DFT results

A surface Ru atom (bonded to 9 Ru, and to Hf of the adsorbate; 0.1 Å below the adsorbate-free surface's top heavy atom) beside intact adsorbed Hf(OEt)4 on clean Ru(0001) surface (coverage = 0.63/nm2) was studied in r2SCAN on r2SCAN+rVV10 geometries, where its ground-state partial charge on Ru from Bader analysis equals -0.38 e and its Q_Bader of Ru (final state, incl. core-hole charge) equals -0.64 e.